First-principles data

Li5Lu5Mg2O12 (P42/nmc)
functional: r²SCANh
formation energy: -3.13 eV/atom

Sr2CdBr6 (R-3m, rhombohedral)
functional: r²SCAN
density: 3.98 g/cm³
energy above competing phases: 63 meV/atom
cohesive energy: 3.31 eV/atom

KCdSb (Pnma, orthorhombic)
functional: PBE
volume: 31.4 Å³/atom

Rb2Pd3S4 (Fmmm, orthorhombic)
functional: r²SCAN+rVV10
density: 4.74 g/cm³
energy above competing phases: -48 meV/atom
cohesive energy: 3.89 eV/atom

KHfIO6 (P312, trigonal)
functional: r²SCAN
formation energy: -1.76 eV/atom

Cs2CeI6 (P4/mnc, tetragonal), spin-restricted
functional: PBE
formation energy: -1.40 eV/atom

Mn2RhAl (I4/mmm, tetragonal)
functional: r²SCAN
largest atomic moment: 3.73 μB
magnetisation: 0.00 T
size of the spin polarisation at Fermi level: 0.0 %
lead of parallel spins over the best other order: -68.6 meV per magnetic atom

KBF4 (I-4)
functional: r²SCAN
formation energy: -3.22 eV/atom
experiment: KBF4 (Pnma): formation enthalpy = -1887 kJ/mol (single crystal, 298 K, reaction calorimetry)

Nb2CoB2 (P4/mbm, tetragonal), double counting: fixed, kelvin: 600
functional: PBEsol+DMFT at 600 K with a fixed double counting, paramagnetic
paramagnet's gap by DMFT: 0.0 eV
mass enhancement by DMFT: 2.7
electronic heat capacity coefficient γ by DMFT, per formula unit: 59.8 mJ/(mol K²)
paramagnet's largest lasting local moment along one axis by DMFT: 1.1 μB
largest instantaneous local moment along one axis by DMFT: 1.70 μB

K2AgF6 (I4/mmm, tetragonal)
functional: r²SCAN
calculated least direct gap: 0.54 eV

CsPbBiF6 (Cmcm, orthorhombic)
functional: r²SCAN
density: 6.52 g/cm³
energy above competing phases: 24 meV/atom
cohesive energy: 3.90 eV/atom

LaMoF7 (Pmmn)
functional: r²SCAN+rVV10
shear modulus: 27.7 GPa
Young's modulus: 68.3 GPa

HgB2O4 (C2/c, monoclinic)
functional: r²SCAN
calculated band gap: 3.02 eV

SiH3F (Pnma)
functional: r²SCAN+D4
magnetic moment: 0.00 μB/atom

In2AsP (P-4m2, tetragonal)
functional: HSEsol
magnetic moment: 0.00 μB/atom

Cs2MnAt4 (I-42m)
functional: r²SCAN+rVV10
remark: the magnetic order is undecided
largest atomic moment: 4.49 μB
magnetisation: 0.17 T
lead of parallel spins over the best other order: 0.0 meV per magnetic atom

Y3GaO6 (Cmc21)
functional: r²SCAN
density: 5.42 g/cm³
energy above competing phases: 1 meV/atom
cohesive energy: 6.67 eV/atom

CoRhSi2 (P2_1, monoclinic)
functional: r²SCAN+rVV10
volume: 11.7 Å³/atom

YRuGe (P-62m, hexagonal)
functional: r²SCAN
formation energy: -0.75 eV/atom

TiTaP (P-62m, hexagonal)
functional: PBE
magnetic moment: 0.00 μB/atom

CeYb3LuO5 (R3m, rhombohedral)
functional: r²SCAN+U
largest atomic moment: 0.96 μB
magnetisation: 0.01 T
size of the spin polarisation at Fermi level: 2 %
lead of parallel spins over the best other order: -11 meV per magnetic atom

PbO (P4/nmm)
functional: an optimally tuned hybrid (PBE-based, with a spin-orbit correction)
calculated excess of the least direct gap over the band gap, by the optimally tuned hybrid: 0.60 eV

Tb2PdCd (Fm-3m, cubic)
functional: PBE
volume: 24.1 Å³/atom

MgSO3·6H2O (R3, rhombohedral)
functional: r²SCAN+rVV10
density: 1.78 g/cm³
energy above competing phases: 16 meV/atom
cohesive energy: 3.85 eV/atom
experiment: density = 1.725 g/cm³ (hexagonal)

K3Fe8F24 (Cmmm, orthorhombic)
functional: r²SCAN+U+rVV10
volume: 14.4 Å³/atom

LiBaP7 (R3m, rhombohedral)
functional: r²SCAN
formation energy: -0.44 eV/atom

Cs2PbHgF6 (Fm-3m, cubic)
functional: an optimally tuned hybrid (PBE-based)
tuned share of exact exchange at short range: 36.9 %
spread of the Wannier function that it's tuned on: 0.94 Å²

Mn2Hg15S3 (C2/m, monoclinic)
functional: r²SCAN+rVV10
formation energy: -0.22 eV/atom

Pd5Cl14 (C2, monoclinic)
functional: HSE06
calculated band gap: 1.64 eV

Ag2TeSe3 (P6_3cm, hexagonal)
functional: r²SCAN+rVV10
magnetic moment: 0.00 μB/atom

CsRbO (Pnma, orthorhombic)
functional: r²SCAN
volume: 28.9 Å³/atom

NiPdPt (P6_3mc, hexagonal)
functional: PBE
formation energy: 0.02 eV/atom